First-principles data

Task: estimate the HSE06 result for the Zn(Pd) defect (site 1 of 2) in TiAl3-type Pd3Ta (1 of 27 replaced).
Answer: density of states within about 0.4 eV of the Fermi level 0.276 states/eV per atom

Q: What does MACE-MPA-0 (machine-learned potential) give for the Al(Pt) defect (site 2 of 3) in Pt5Fe (C2/m, #12) (1 of 40 replaced)?
A: The substitution energy is -1.97 eV.

Task: estimate the PBEsol result for Co substituting for Ru (site 1 of 2) in Ru4RhAl5 (P4/mmm) (1 in 16).
Answer: substitution energy 0.08 eV

Q: What does HSE06 give for the (001) surface of TlCl (Fm-3m) (9.5 Å film)?
A: The surface energy is 0.08 J/m².

Q: What does DD-r2SCANH give for the Ga(Zn) defect (site 2 of 2) in Zn2Be2MgS5 (R3m, #160) (1 of 6 replaced) (remark: doubtful: the run may have ended in a false, metastable or unconverged electronic or spin state)?
A: The calculated widest gap near the Fermi level is 2.959 eV, the calculated gap between filled and empty levels is 0.000 eV, the net spin moment of the cell is 0.500 μB and the largest spin moment on one atom is 0.164 μB.

Q: What does vdW-DF-C09 give for Ni2RuCoSi2 (Pmn21, #31) (remark: doubtful)?
A: The volume is 11.3 Å³ per atom.

Q: What does HSE06 give for the Ga(In) defect (3-fold site) in In5Ba3 (P63/mmc, #194) (1 of 20 replaced)?
A: The substitution energy is 0.18 eV.

Task: estimate the r2SCAN result for CoIrZrHf (F-43m, #216) (remark: not the ground state).
Answer: net magnetic moment 0.44 μB per atom

Q: What does PBEsol give for the (001) surface plane of AgCsTeS3 (P21/c, #14) (12.2 Å thick layer)?
A: The calculated smallest direct gap is 0.303 eV.

Q: What does HSE06 give for the Ir(Ge)× defect in IrLaGe (P63/mmc, #194) (pure-element reservoirs, 24-atom supercell) (remark: doubtful: it includes the strain energy of another functional's geometry)?
A: The formation energy is 0.92 eV.

Task: estimate the r2SCAN result for the Mo(Ge) defect in rutile GeO2 (1 of 16 replaced).
Answer: lattice constant a 4.425 Å, lattice constant c 2.894 Å, mean distance from the doped site to its 6 nearest neighbours 1.989 Å and change in volume per atom 1.497 %

Q: What does rVV10 give for a neutral Ti-on-Mn antisite in TiMn2S6 (P-3m1) (36-atom cell) (remark: doubtful: the moment doesn't fit the electron count, so bands are partly filled on this k-mesh)?
A: The density of states within about 0.4 eV of the Fermi level is 0.343 states/eV per atom, the spin polarisation near the Fermi level is -24.67 %, the net spin moment of the cell is 20.65 μB and the largest spin moment on one atom is 2.848 μB.

Task: estimate the HSE06 result for the F(i)× defect in Cr2CaSrO8 (I-4m2, #119) (36-site supercell).
Answer: largest shift of a host atom 0.780 Å

Q: What does PET-OMat-S+D3(BJ) (machine-learned potential) give for GaBSi4P2 (I-4, #82)?
A: The volume is 17.2 Å³ per atom.

Q: What does r2SCAN+rVV10 give for a 2D sheet of Zr3SSe5 (P31m, #157) (2-layer)?
A: The ionization potential is 6.08 eV.

Task: estimate the SevenNet-l3i5 (machine-learned potential) result for C substituting for N (site 2 of 4) in Sc7GaN8 (C2/m) (1 in 24).
Answer: substitution energy 2.99 eV

Task: estimate the r2SCAN result for Ge3Sn2SiN8 (Pm, #6).
Answer: lattice constant a 8.160 Å, lattice constant b 3.163 Å and lattice constant c 8.190 Å

Q: What does HISS give for the (001) surface plane of AuKS3 (C2/c, #15) (3.4 Å thick layer) (remark: doubtful: it includes the strain energy of another functional's geometry)?
A: The surface energy is 0.09 J/m².

Experimentally, undoped HfSiO4 (amorphous) has a band gap of 6.0 eV.
Task: estimate the HSE06 result for the Mn(Hf) defect in hafnon (HfSiO4) (1 of 6 replaced) (remark: doubtful).
Answer: calculated widest gap near the Fermi level 1.869 eV

Q: What does PBEsol give for the (010) surface plane of NiNbZrP (P21/m, #11) (5.3 Å thick layer)?
A: The density of states within about 0.2 eV of the Fermi level is 1.028 states/eV per atom.

Q: What does optPBE-vdW give for Sb substituting for As in La5In2As (I4/mcm) (1 in 4)?
A: The density of states within about 0.4 eV of the Fermi level is 1.063 states/eV per atom.

Experiment gives Co0.5Ni0.5 (alloy, fcc, Fm-3m) a saturation moment per atom of 1.173 μB (298 K).
Q: What does LDA give for NiCo (P-6m2, #187)?
A: The net magnetic moment is 1.12 μB per atom.

Task: estimate the PBEsol result for Os2W3Cr3S8 (P1, #1).
Answer: longitudinal speed of sound in a polycrystal 5.554 km/s, transverse speed of sound in a polycrystal 2.998 km/s and elastic Debye temperature 408.6 K

Task: estimate the PET-OMat-S (machine-learned potential) result for the Al(Ti)× defect (6-fold site) in Al2Ta2Ti3C3 (R-3m, #166) (pure-element reservoirs, 40-atom supercell).
Answer: formation energy 2.98 eV

Task: estimate the PBEsol result for the V(Ge)× defect (10-fold site) in Ni2PdGe4 (R-3m, #166) (28-site supercell).
Answer: density of states within about 0.4 eV of the Fermi level 0.361 states/eV per atom

Q: What does DD-r2SCANH give for Zn3Mg2Se4Te (R3m, #160)?
A: The calculated widest gap near the Fermi level is 2.085 eV and the calculated gap between filled and empty levels is 2.085 eV.

Q: What does r2SCAN+SOC give for the (100) surface plane of InZnZr2 (I4/mmm, #139) (4.3 Å thick layer)?
A: The work function is 3.70 eV.

Task: estimate the PBEsol result for SnAu2BaS4 (I222, #23).
Answer: formation energy -0.76 eV per atom

Task: estimate the PET-OMat-S (machine-learned potential) result for the In(Ge) defect in PdHf2Ge2 (P4/mbm, #127) (1 of 12 replaced).
Answer: substitution energy 1.32 eV

Task: estimate the r2SCAN result for ordered Sn0.25Ge0.75 (Pmm2, #25).
Answer: calculated band gap 0.00 eV

Task: estimate the LDA result for the Mo(Sb) defect in Cu3SbTe4 (Pmn21, #31) (1 of 4 replaced) (remark: doubtful: it includes the strain energy of another functional's geometry).
Answer: substitution energy 1.16 eV

Q: What does rev-vdW-DF2 give for the (001) surface plane of Al6NbTi5 (Immm, #71) (11.9 Å thick layer)?
A: The density of states within about 0.2 eV of the Fermi level is 0.810 states/eV per atom.